DFT results

DFT-r2SCAN predicts that tetragonal yttrium palladium antimonide YPd2Sb2 (space group P4/nmm) has a minimum Pd–Sb interatomic distance of 2.56 Å and a minimum Y–Sb interatomic distance of 3.27 Å.

DFT-r2SCAN gives tetragonal Sr2Rh4PtSn3 intermetallic (space group P-4m2) a minimum Rh–Sn interatomic distance of 2.62 Å, a minimum Rh–Pt interatomic distance of 2.63 Å and a minimum Sr–Rh interatomic distance of 3.40 Å.